Computed values

H-covered In0.5Ga0.5P(001)-2×2, band of the bend of PH bonded to Ga, In and P (the higher in wavenumber of 2 such; one mode per cell) at the reacting site before the step Zn(CH3)2(g) + H* → ZnCH3* + CH4(g) (at a surface P atom; with one H on each dimer), 1.3 nm² cell; PBEsol (remark: not checked against measurements; rough, from few k-points); in-plane IR intensity per cell (x + y): 110 km/mol
monoclinic HfO$_{2}$, C$_{\mathrm{O}}$–Y$_{\mathrm{Hf}}$ pair, charge +2, spin 1/2, on the O site with 3 Hf at a mean 2.08 Å, about C1 symmetry, nucleus: O with 1 C at 1.37 Å, 1 Hf at 2.12 Å and 1 Y at 2.29 Å, 1.37 Å from the atom with the most spin; HSE06; smallest-magnitude principal value of the ¹⁷O hyperfine tensor: 6.37 MHz; principal component of A(¹⁷O) with the second-largest magnitude: 8.11 MHz; ¹⁷O A-tensor eigenvalue of largest magnitude: -56.7 MHz; core contribution to the ¹⁷O Fermi contact term: 16.5 MHz
amorphous Si2N2O with 1.7 NH2, 3.4 OH and 3.4 NH per nm², Cl atom (bonded to Zr; one of 4 alike) of intact adsorbed ZrCl4, coverage 0.85 per nm²; PBEsol ΔSCF on r²SCAN+rVV10 geometries (remark: not checked against measurements; one small patch, and a learned potential made the glass; the surface is metastable, as it has a lower form); Cl 2p3/2 core-electron binding energy shift (ΔCEBE) relative to Cl bound to Zr in an isolated ZrCl$_{4}$ molecule: -2.37 eV
amorphous In-Zn-O with In:Zn = 5:1, In atom (neighbours O at 2.07, 2.08, 2.35 and 2.41 Å; H at 1.81 Å; nearest metal In at 3.22 Å; 1.81 Å from the defect) at an O vacancy with one H 2.8 Å away (charge -1; as H on metal; the missing O was bonded to 2 In and 1 Zn; the metals nearest to the vacant site are In at 1.8 Å, Zn at 1.9 Å, In at 2.5 Å, Zn at 2.7 Å and In at 3.6 Å); r²SCAN (remark: not checked against measurements; a learned potential made the glass; it may ionize in a larger cell; metals trap two of the electrons, and in HSE06 such forms are almost never as stable as charge +1; without the cell's charged background, about 0.2 eV higher per unit of positive charge; with the core hole its sign may differ); initial-state In 1s core-level shift (CLS) from the mean In binding energy in the defect-free film: 0.40 eV; initial-state chemical shift of the In 1s XPS binding energy from the same atom's defect-free value: 0.03 eV
the reactant complex of the gas-phase oxidative addition Rh(acac) + HBr → RhH(acac)Br, triplet; acac: acetylacetonate; ωB97X-D3(BJ); Br–H distance (bond broken in the reaction): 1.44 Å; Mayer bond index of the Br-H bond that the reaction cleaves: 0.92; rhodium–bromine distance for the bond that the reaction forms: 2.55 Å; Mayer bond index of the Rh-Br bond that the reaction creates: 0.45; rhodium–hydrogen distance for the bond that the reaction forms: 2.80 Å; Mayer bond index of the Rh-H bond that the reaction creates: 0.00
amorphous In-Ga-O with In:Ga = 2:1, In atom (neighbours O at 2.04, 2.06, 2.09, 2.17 and 2.54 Å; nearest metal Ga at 3.10 Å; 2.18 Å from the defect) at an O vacancy (charge +2; the missing O was bonded to 4 In; nearest metals In at 2.1 Å, In at 2.2 Å, In at 2.4 Å, In at 2.7 Å and In at 3.2 Å); HSE06 on r²SCAN geometries (remark: such values missed their lab check, which had only other elements; a learned potential made the glass; the sign means little, as η is near 1); ¹¹⁵In nuclear quadrupole coupling constant (C_Q): 280 MHz; asymmetry η$_{Q}$ of the quadrupole coupling tensor: 0.94
HfSiO$_{4}$ [I4$_{1}$/amd], Al$_{\mathrm{Si}}$–H$_{\mathrm{i}}$ pair, charge +1, spin 1/2, about C1 symmetry, nucleus: O with 1 Si at 1.63 Å and 2 Hf at 2.11 to 2.31 Å, 2.83 Å from the atom with the most spin; PBEsol on HSE06 geometries (remark: the sign means little, as η is near 1); ¹⁷O NQCC: 2.35 MHz
bilayer of GaSe-type GaInTe2 (Te-In-Ga-Te from the bottom) on GaSe-type GaInTe2 (Te-Ga-In-Te from the bottom) in AbbA BaaB stacking, sites lettered from the bottom, anions in capitals; rev-vdW-DF2 (remark: not checked against measurements); interlayer shear mode frequency in the rigid-layer approximation: 11.4 cm⁻¹; out-of-plane rigid-layer mode frequency: 21.6 cm⁻¹
the gas-phase dissociative electron attachment e⁻ + MoEtCl4 → MoCl4⁻ + C2H5; CCSD(T)//ωB97X-D3(BJ) (remark: not checked against measurements; some of this molecule's thresholds have a large triples correction); thermodynamic energy threshold E$_{thr}$ at 0 K: -1.76 eV
decomposition of SiH$_{3}$Cl* to SiH$_{3}$* + Cl* on Ru/Si-terminated RuSi(110) in the CsCl structure type, preloaded with 13.4 O/nm², 0.97 nm² cell; optB88-vdW//rev-vdW-DF2 (remark: the same calculation in rev-vdW-DF2 missed its lab check on clean surfaces' barriers; the layer has a lower arrangement that the search missed; the barrier may be too high, as the path starts above the reactants' lowest state; the surface itself rearranges; counts from the reactant's rearranged layer; the top may be too high, as its layer is in a higher form than the reactant's; may include a further rebuilding of the surface); E$_{TS}$ relative to the gas-phase reactant: 2.38 eV
cyclo[CH$_{2}$CH$_{2}$CHCHCH$_{2}$CHCHCH]* + O* → cyclo[CCH$_{2}$CH$_{2}$CHCHCHCH$_{2}$CH]* + OH* on Ir(100); optB88-vdW//rev-vdW-DF2 (remark: the same calculation in rev-vdW-DF2 missed its lab check); barrier height from the separately adsorbed reactants: 0.71 eV
antipolar orthorhombic (Pbca) HfO$_{2}$ doped with 6.25 cat.% Gd, charge-compensated by oxygen vacancies on 1.56% of the O sites, clamped to the polar phase's (111) plane at -2% biaxial strain, in its own lowest orientation, one quasi-random Hf30Gd2O63 cell; PBEsol (remark: not checked against measurements); relative energy with respect to the ferroelectric Pca2_1 film: -11.8 meV per formula unit
reactant-side complex on the gas-phase abstraction pathway from Nb(CH$_{3}$O)$_{5}$ + Cl to Nb(CH$_{3}$O)$_{4}$(HCHO) + HCl, doublet; PBE0-D3(BJ)//ωB97X-D3(BJ) (remark: not checked against measurements); relative enthalpy at 298 K (vs. separated reactants): -93.8 kJ/mol
Te-site-doped 2H-MoTe$_{2}$ (P63/mmc) with an atomic ratio I/(Te + I) of 2.08% (5.4×10²⁰ cm⁻³), bulk layered crystal, periodic array of neutral dopants, at the undoped r2SCAN+rVV10 lattice, no spin-orbit coupling; r²SCAN on r²SCAN+rVV10 geometries (remark: the same calculation in HSE06 missed its lab check); conductivity effective mass along c (pristine host, rigid-band model, same electron density): 0.577 m_e; free-carrier optical mass for light polarized perpendicular to c (rigid-band host, equal electron concentration): 0.618 m_e
alpha-BeO, point defect Sr$_{\mathrm{Be}}$; r²SCAN (remark: may be far off, from a poor partition); Bader charge of the Sr atom in charge state 0: 1.49 e; Bader charge of the Sr atom in charge state -2: 1.37 e
Si-Ge bond breaking by acid hydrolysis (H$_{3}$O⁺, aqueous) in the Si(GeH$_{3}$)$_{3}$-GeH$_{3}$ cluster model of SiGe, 3 further explicit waters, etchant at 1 mol/L, direct path with no adduct; r²SCAN-D4/SMD//B3LYP-D4 (remark: this method missed its lab check; probably too high, as the hydronium must stay beside the bond; ωB97M-V's barriers for Ge and SiGe are far above those from measured etch rates); ΔG‡ at 25 °C (maximum rise in G from the reactants or any prior minimum): 189.8 kJ/mol; log10 of the pseudo-first-order Eyring rate constant per bond in s⁻¹ at 25 °C and 1 mol/L etchant: -20.5
Zn-site W with added H close to the a-HfO$_{2}$/a-InGaZn$_{4}$O$_{7}$ interface, 0.3 Å into the amorphous HfO2 from interface 1; HSE06 (remark: one site in one model; one charge is only metastable; the passivant doesn't stay bonded at the defect; includes a wider rearrangement of the stack; this method missed its lab check); +4/+3 CTL referenced to the VBM of amorphous InGaZn$_{4}$O$_{7}$: 3.67 eV
reaction SiH$_{3}$CH$_{3}$* → CH$_{3}$* + SiH$_{3}$* on Si-terminated C54-TiSi$_{2}$(111) precovered with 4.4 CH$_{3}$CH(CH$_{3}$)O per nm², 1.36 nm² cell; rev-vdW-DF2 (remark: this method missed its lab check on clean surfaces' barriers; the layer has a lower arrangement that the search missed; the surface itself rearranges; counts from the reactant's rearranged layer; the top may be too high, as its layer is in a higher form than the reactant's; the search may have missed a lower arrangement of the layer; it binds differently on the clean surface); ΔE$_{a}$,app (covered − clean), with gas-phase reference states: 1.36 eV
gaseous SeH(SMe), name: hydrido(methanethiolato)selenium; binary-encounter-Bethe (BEB) theory on Hartree-Fock orbitals with an ωB97M-V threshold (remark: this method missed its lab check); maximum of the total ionization cross section σ$_{ion}$(E) for electron collisions: 11.3 Å²
bare Mo(110), band of the C-C stretch of CH3 bonded to C (mixed with the rock of CH3 bonded to C; the 2nd highest in wavenumber of 3 such; one mode per cell) at the reacting site after the step SiH3(NiPr2) → SiH3* + NiPr2*, 1.1 nm² cell; PBEsol (remark: such values missed their lab check in r2SCAN+rVV10; the product may have lower forms); ω$_{harm}$: 806 cm⁻¹
theta-Al2O3 [C2/m], Si on Al's site next to Si on Al's site, charge -1, spin 1/2, on the Al site with 4 O at a mean 1.77 Å and the Al site with 6 O at a mean 1.93 Å, about Cs symmetry, nucleus: Al with 4 O at 1.77 to 1.82 Å, 2.72 Å from the atom with the most spin, mean of 2 alike; r²SCAN on HSE06 geometries (remark: this charge is never the stable one; the isotropic part lacks core polarization); a$_{iso}$(²⁷Al): 76.7 MHz; ²⁷Al dipolar hyperfine coupling b (A$_{∥}$ = a$_{iso}$ + 2b): 11.6 MHz
O_i point defect near the interface of a-Al$_{2}$O$_{3}$ on a-InGa$_{3}$Zn$_{2}$O$_{8}$, 0.2 Å into the amorphous InGa3Zn2O8 from interface 1, bonded to 1 O at charge +2, bonded to 2 Ga + 2 Zn at charge -2; HSE06 (remark: one site in one model; its depth differs with its charge); net spin magnetic moment in charge state -2: 0.00 μB; shortest bond distance from the O atom, to a neighbouring Ga, charge state -2: 1.907 Å; Q(O) from IAO analysis, charge state -2: -1.03 e
wurtzite GaN [P63mc], Mn on Ga's site next to interstitial Be, charge +2, spin 2, about Cs symmetry, nucleus: Ga with 4 N at 1.93 to 1.97 Å, 3.2 Å from the atom with the most spin, mean of 2 alike; PBEsol on HSE06 geometries (remark: the isotropic part lacks core polarization); isotropic hf interaction constant a of ⁶⁹Ga: 20.5 MHz; ⁶⁹Ga anisotropic hyperfine parameter b (A∥ = a + 2b): 1.50 MHz
wurtzite AlN, Hf$_{\mathrm{Al}}$–O$_{\mathrm{N}}$ pair, charge +1, spin 1/2, about C1 symmetry, nucleus: N with 4 Al at 1.88 to 1.90 Å, 3.61 Å from the atom with the most spin; HSE06; isotropic part of the nitrogen-14 hyperfine tensor: 25.2 MHz; ¹⁴N anisotropic hyperfine constant b (A∥ = a + 2b): 2.06 MHz; spin-up minus spin-down electron count in the atom's Voronoi cell: 0.057 electrons; site-projected net spin of s character (PAW sphere): 0.008 electrons; site-projected net spin of p character (PAW sphere): 0.025 electrons
Si-I, Pt$_{\mathrm{Si}}$–Te$_{\mathrm{Si}}$ pair, charge +1, spin 1/2, about Cs symmetry, nucleus: Si with 4 Si at 2.34 to 2.36 Å, 5.92 Å from the atom with the most spin; DD-PBE0 on HSE06 geometries (remark: rough, as it's sensitive to the k-mesh; the isotropic part lacks core polarization); A$_{iso}$(²⁹Si): -8.95 MHz; anisotropic ²⁹Si hyperfine constant b (A∥ = a + 2b): -2.30 MHz
O_i point defect near the interface of a-SiO$_{2}$ on a-InGaZnO$_{4}$, 3.7 Å into the amorphous InGaZnO4 from interface 1, bonded to 1 O at charge +2, bonded to 2 Ga + 1 In at charge -2; TASK (remark: one site in one model; a metastable level in HSE06; the glass itself may hold the carrier; includes a wider rearrangement of the stack; not converged with the cell's size; its depth differs with its charge; the same calculation in HSE06 missed its lab check); +2/+1 CTL referenced to the VBM of amorphous InGaZnO$_{4}$: 1.69 eV; -1/-2 CTL referenced to the VBM of amorphous InGaZnO$_{4}$: 0.81 eV
AlN in the flat-layer P6_3/mmc-type hexagonal structure (planarity imposed), with Zn on 8.33% and Ti on 8.33% of cation sites, clamped to the wurtzite phase's (0001) plane at +3% biaxial strain, one quasi-random Al40Zn4Ti4N48 cell; r²SCAN+rVV10 (remark: not checked against measurements); relative energy (wurtzite film = 0): 160.6 meV per formula unit
Si dangling-bond defect of the Si_2O≡Si type near the interface of HfO$_{2}$ on Si(001), 0.6 Å into the Si from interface 2, the lower (001) face of Si against HfO2, total charge 0, reaction: Si-H + H2O → Si-OH + H2; r²SCAN + transition-state theory with a kT/h prefactor (remark: one path at one site in one model; not checked against measurements); base-10 logarithm of the zero-point-corrected forward rate in s⁻¹ at 125 °C: -6.7; base-10 logarithm of the zero-point-corrected forward rate in s⁻¹ at 400 °C: 1.5; log10 k$_{r}$ (s⁻¹, ZPE-corrected, T = 125 °C): -19.4; log10 k$_{r}$ (s⁻¹, ZPE-corrected, T = 400 °C): -6.0
a single Zr adatom at a close-packed step of V(110); r²SCAN+rVV10 (remark: this method missed its lab check on metal adatoms); adsorption energy at the base of the step, with respect to an isolated atom (negative means binding): -6.218 eV
Os [P6$_{3}$/mmc], nitrogen hopping between interstitial positions, at the highest saddle for diffusion along [001], N next to 3 Os; r²SCAN; vibrational quantum of N for the lower of two modes orthogonal to the reaction coordinate (rigid host): 111 meV; higher vibrational energy ħω of N perpendicular to the migration path (host atoms fixed): 111 meV
α-cristobalite SiO2(101) with 2.4 OSiMe3 and 2.4 OH per nm², B atom (in BH3; bonded to 3 H, and to C and Si of the surface) of reacted BH3 (turned into CH6B (with CH3 from the slab, on Si)), coverage 0.61 per nm²; HSE06 ΔSCF on r²SCAN+rVV10 geometries (remark: not checked against measurements; one of several forms of this termination; other products may be lower); ΔBE(B 1s) vs. gas-phase BH$_{3}$ (reference B bonded to 3 H): -3.75 eV
an In dangling bond (backed by two P and one O) near the interface of Al2O3 on In-terminated InP(001), 0.4 Å into the InP from interface 2, the lower cation-terminated (001) face of InP against Al2O3, total charge 0, reaction: In• + HCl → In-Cl + H; RPBE + transition-state theory with a kT/h prefactor (remark: one path at one site in one model; the released atom ends up bonded, not free; may include a change elsewhere in the stack; not checked against measurements); base-10 logarithm of the zero-point-corrected forward rate in s⁻¹ at 125 °C: 10.9; base-10 logarithm of the zero-point-corrected forward rate in s⁻¹ at 400 °C: 12.0; log10 k$_{r}$ (s⁻¹, ZPE-corrected, T = 125 °C): -3.9; log10 k$_{r}$ (s⁻¹, ZPE-corrected, T = 400 °C): 3.2